Calculated properties

## In<sub>0.375</sub>Al<sub>0.25</sub>Ga<sub>0.375</sub>As<sub>0.375</sub>Sb<sub>0.625</sub>/In<sub>0.4375</sub>Al<sub>0.375</sub>Ga<sub>0.1875</sub>As<sub>0.75</sub>Sb<sub>0.25</sub> interface on a (001) GaAs<sub>0.375</sub>Sb<sub>0.625</sub> substrate
HSE06 with spin–orbit coupling results
conduction band offset (In<sub>0.4375</sub>Al<sub>0.375</sub>Ga<sub>0.1875</sub>As<sub>0.75</sub>Sb<sub>0.25</sub> relative to In<sub>0.375</sub>Al<sub>0.25</sub>Ga<sub>0.375</sub>As<sub>0.375</sub>Sb<sub>0.625</sub>): -0.216 eV
valence band offset (In<sub>0.375</sub>Al<sub>0.25</sub>Ga<sub>0.375</sub>As<sub>0.375</sub>Sb<sub>0.625</sub> relative to In<sub>0.4375</sub>Al<sub>0.375</sub>Ga<sub>0.1875</sub>As<sub>0.75</sub>Sb<sub>0.25</sub>): 0.367 eV
calculated energy gap of In<sub>0.375</sub>Al<sub>0.25</sub>Ga<sub>0.375</sub>As<sub>0.375</sub>Sb<sub>0.625</sub>: 0.740 eV
calculated energy gap of In<sub>0.4375</sub>Al<sub>0.375</sub>Ga<sub>0.1875</sub>As<sub>0.75</sub>Sb<sub>0.25</sub>: 0.891 eV

## InSb/AlSb interface on a (110) In<sub>0.5</sub>Al<sub>0.5</sub>Sb substrate
HSE06 with spin–orbit coupling results
conduction band offset (AlSb relative to InSb): 0.573 eV
calculated energy gap of AlSb: 1.24 eV

## Ga<sub>0.4375</sub>Al<sub>0.5625</sub>As/Ga<sub>0.375</sub>Al<sub>0.625</sub>As interface on a (001) GaAs substrate
HSE06 with spin–orbit coupling results
conduction band offset (Ga0.375Al0.625As relative to Ga0.4375Al0.5625As): -0.0360 eV
valence band offset (Ga0.4375Al0.5625As relative to Ga0.375Al0.625As): 0.0346 eV
calculated energy gap of Ga0.4375Al0.5625As: 1.96 eV
calculated energy gap of Ga0.375Al0.625As: 1.95 eV

## KSbO<sub>3</sub>/KNbO<sub>3</sub> interface on a (001) SrTiO<sub>3</sub> substrate
a dielectric-dependent hybrid with spin–orbit coupling results
remark: this method failed a lab check: barrier for electrons
conduction band offset (KNbO<sub>3</sub> relative to KSbO<sub>3</sub>): 1.92 eV

## GaSb<sub>0.5</sub>As<sub>0.5</sub>/AlSb<sub>0.875</sub>As<sub>0.125</sub> interface on a (001) InAs substrate
HSE06 with spin–orbit coupling results
conduction band offset (AlSb0.875As0.125 relative to GaSb0.5As0.5): 0.829 eV
valence band offset (GaSb0.5As0.5 relative to AlSb0.875As0.125): 0.369 eV
calculated energy gap of GaSb0.5As0.5: 0.299 eV
calculated energy gap of AlSb0.875As0.125: 1.50 eV

## Al<sub>0.5625</sub>In<sub>0.4375</sub>As/GaSb<sub>0.75</sub>As<sub>0.25</sub> interface on a (001) InP substrate
HSE06 with spin–orbit coupling results
conduction band offset (GaSb0.75As0.25 relative to Al0.5625In0.4375As): 0.0540 eV
valence band offset (Al0.5625In0.4375As relative to GaSb0.75As0.25): -0.948 eV
calculated energy gap of Al0.5625In0.4375As: 1.53 eV
calculated energy gap of GaSb0.75As0.25: 0.634 eV

## Cd<sub>0.875</sub>Zn<sub>0.125</sub>Te/MgTe<sub>0.6875</sub>S<sub>0.3125</sub> interface on a (001) Zn<sub>0.25</sub>Cd<sub>0.75</sub>Te substrate
HSE06 with spin–orbit coupling results
conduction band offset (MgTe0.6875S0.3125 relative to Cd0.875Zn0.125Te): 0.691 eV
valence band offset (Cd0.875Zn0.125Te relative to MgTe0.6875S0.3125): 0.644 eV
calculated energy gap of Cd0.875Zn0.125Te: 1.30 eV
calculated energy gap of MgTe0.6875S0.3125: 2.64 eV

## In<sub>0.5</sub>Ga<sub>0.5</sub>As<sub>0.4375</sub>P<sub>0.5625</sub>/InP interface on a (001) InP substrate
HSE06 with spin–orbit coupling results
conduction band offset (InP relative to In<sub>0.5</sub>Ga<sub>0.5</sub>As<sub>0.4375</sub>P<sub>0.5625</sub>): 0.0172 eV
valence band offset (In<sub>0.5</sub>Ga<sub>0.5</sub>As<sub>0.4375</sub>P<sub>0.5625</sub> relative to InP): 0.307 eV
calculated energy gap of In<sub>0.5</sub>Ga<sub>0.5</sub>As<sub>0.4375</sub>P<sub>0.5625</sub>: 1.06 eV
calculated energy gap of InP: 1.38 eV